Computed values

| crystal | space group | case | functional | remark | ideal strength in compression (first peak of true stress vs. strain) [GPa] | compressive strain (L0 − L)/L0 at the stress peak [%] | ideal strength normalized by Young's modulus |
|---|---|---|---|---|---|---|---|
| ruthenium silicide RuSi | Pm-3m | under [100] uniaxial compressive stress | r²SCAN | not checked against measurements; in r2SCAN an instability sets in before the peak | 103.6 | 16 | 0.215 |